| compound | space group | case | theory | remark | net spin moment [μB/atom] |
|---|---|---|---|---|---|
| Co3Ni3GeSi5 | Pmm2 | -1% (001) biaxial strain | PBEsol | - | 0.10 |
| potassium pentachlorooxomolybdate(V) | I4mm | uniaxial strain ε = -2% along [100] | revTPSS | - | 0.11 |
| PbVO3 | P21/m | opposite spins on successive (010) layers | HSE06 | - | 0.00 |
| MnFe3PtNi3 | Imm2 | - | r²SCAN | - | 1.82 |
| C2CuN2Se2 | C2/m | - | HSE06+D3(BJ) | - | 0.14 |
| VZnGa | P63/mmc | P = 1.5 GPa | OFR2 | - | 0.40 |
| Mn2C | Pnnm | uniaxial strain ε = -0.8% along [010] | PBEsol | - | 0.96 |
| Bi2RuFeO6 | R-3m | - | rSCAN | - | 0.60 |
| Cs2LiCrH6 | P-3m1 | - | LDA | - | 0.30 |
| SrIr2O6 | P-31m | - | LDA | - | 0.17 |
| MoCuO4 | Cmmm | - | revTPSS | - | 0.14 |
| FeNi5 | Cmmm | - | r2SCAN+rVV10 | - | 1.08 |
| CoPt5Zn4 | P4/mmm | -0.5% (001) biaxial strain | HSE06 | - | 0.28 |
| TiNb2Mn3 | P4/mmm | uniaxial strain ε = +2.4% along [001] | r²SCAN | - | 0.09 |
| Cr3NbZr2N6 | P3m1 | - | r²SCAN | - | 0.64 |
| CoNi2In | I-4m2 | - | PBEsol | - | 0.45 |
| μ-Nb6Co7 | - | P = 15 GPa | r²SCAN | - | 0.26 |
| RuPtAgAl | F-43m | - | LDA (VWN) | - | 0.13 |
| Cr5Ru3 | Cmmm | - | rVV10 | - | 0.00 |
| NpB2Ge | R-3m | - | HISS | - | 0.93 |
| Fe10Ga5Si | Immm | - | PBEsol+SOC | - | 1.05 |
| FeRh2Al | P4/mmm | on the lattice of FeRh2In | WC | - | 1.07 |
| Mn3Pt | P-4m2 | +4.5% (100) biaxial strain | MS-B86bl | - | 0.00 |
| MnRhGa | Pnma | - | r²SCAN | not the ground state | 1.25 |